First-principles data

Ga3 In1 S2 Se2 (No. 156) (external pressure of 3 GPa) was studied in HSE06@PBE, where its calculated bandgap equals 1.66 eV.
Within PBEsol, Ta3 W1 (No. 65) is found to have a DOS near E$_F$ (about ±0.2 eV) of 1.081 states/eV per atom and a mean magnitude of the group velocity on the Fermi surface of 4.838 10⁵ m/s.
A 2D sheet of Br2 Co1 (+3% equibiaxial in-plane strain) was studied in HSE06, where its calculated bandgap equals 3.44 eV.
monoclinic ZrO$_2$ (No. 14) (uniaxial ε_[010] = +1.5%, ε$_⊥$ = 0) was studied in PBEsol, where its electron effective mass equals 1.33 m0.
A sheet of GaCl3 was studied in LDA, where its calculated bandgap equals 3.65 eV.
YGaAl4N6 (Cm) was studied in PET-OMAD-S+D3(BJ) (machine-learned potential), where its polycrystalline shear modulus in the Voigt-Reuss-Hill approximation equals 67.36 GPa, its E$_{Hill}$ equals 179.4 GPa, its Poisson's ratio (Voigt–Reuss–Hill average) equals 0.331, its aggregate compressional wave velocity V$_P$ equals 7.951 km/s, its transverse acoustic velocity v$_T$ in polycrystalline form equals 3.994 km/s and its θ$_D$ from elastic constants equals 591.0 K.
Experiment gives unstrained ZnO (wurtzite, P63mc) an electron mass of 0.24 m_e. zincite (ZnO) (+2% uniaxial deformation along [1$\bar{1}$00]) was studied in r²SCAN+D3(BJ)-ATM, where its electron effective mass equals 0.19 m0.
Within GFN1-xTB (tight binding), C1 N4 Si2 (No. 41) (ε$_{biax}$ = +2% in the (001) plane, all other strains zero) (remark: doubtful) is found to have an orientationally averaged effective hole mass (harmonic average) of 2.799 m0.
Within HSE06@PBE, Ba2 La1 Nb1 O6 (No. 12) (+1.5% uniaxial deformation along [001]) is found to have a calculated minimum direct energy gap of 5.039 eV.
Within HSE06@PBE, ordered In$_{0.5}$Al$_{0.5}$Sb (No. 115) (external pressure of 4 GPa) is found to have a calculated bandgap of 1.32 eV.
Within PBEsol+D3, a 2D sheet of S3 Sb2 (+1% equibiaxial in-plane strain) is found to have a wavenumber of the lowest-lying optical phonon at the Brillouin zone centre (negative if imaginary) of 58.81 cm^-1.
Within PBE+D3(BJ), Bi1 Se4 V1 (No. 8) is found to have a DOS near E$_F$ (about ±0.2 eV) of 0.545 states/eV per atom, a spin polarization ratio near the Fermi energy of 9.11 % and a largest local magnetic moment (spin contribution) of 0.318 μ_B.
A sheet of GeSe (+1.6% biaxial strain in its plane) was studied in LDA, where its E$_{vac}$ − E$_{VBM}$ equals 4.65 eV.
Hf1 N8 Si5 (No. 6) was studied in GFN1-xTB (tight binding), where its bulk modulus B equals 163 GPa.
V3ReS6Se2 (P3m1) was studied in PBE+D3(BJ), where its DOS near E$_F$ (about ±0.4 eV) equals 0.607 states/eV per atom, its spin polarization ratio near the Fermi energy equals -12.56 % and its largest local magnetic moment (spin contribution) equals 0.707 μ_B.
Li5 Se5 Ta1 (No. 12) was studied in PBE, where its volume equals 21.6 A^3/atom.
Ba1 S3 Ti1 (No. 99) was studied in MACE-MPA-0 (machine-learned potential), where its formation enthalpy equals -1.62 eV/atom.
CoWP (Pnma) was studied in PBE, where its volume equals 12.2 A^3/atom.
Experimentally, ZnS (F-43m) has a band gap of 3.54 eV (sphalerite, 298 K). Within PBEsol, zinc blende ZnS is found to have a calculated minimum direct energy gap of 2.073 eV.
FePd2Pt (Fmmm) (spins ferromagnetic) was studied in PBE, where its DOS near E$_F$ (about ±0.4 eV) equals 0.934 states/eV per atom, its spin polarization ratio near the Fermi energy equals -24.58 % and its largest local magnetic moment (spin contribution) equals 3.208 μ_B.
Within rigid-ion Morse (force field), ordered Zr$_{0.25}$Ti$_{0.75}$O$_2$ (No. 8) ((010)-plane biaxial strain: +3%) is found to have a volume of 12.7 A^3/atom.
Al3 Cu1 In2 O8 (No. 8) ((001)-plane biaxial strain: -1.6%) was studied in PBE (remark: doubtful), where its DOS near E$_F$ (about ±0.4 eV) equals 0.114 states/eV per atom.
Within PBE, ordered CdS$_{0.5}$Se$_{0.5}$ (No. 160) (+1.8% shear deformation between [11$\bar{2}$0] and [0001]) is found to have an avg. NN distance r$_{NN}$ of 2.597 Å, a shortest Se–neighbor distance in the first coordination shell of 2.655 Å and a distance from Se to its farthest first-shell neighbor of 2.684 Å.
Within PBE, Al8 Ba1 Eu1 (No. 65) is found to have a volume of 22.5 A^3/atom.